MnNiSi4 [P4/mmm] by PBEsol -> cell volume per atom 12.7 Å^3/atom